DFT results

| Compound | Space group | Functional | Surface energy [J/m²] |
|---|---|---|---|
| (111) cubic Au16RuY15 surface | Fm-3m | r2SCAN | 0.93 |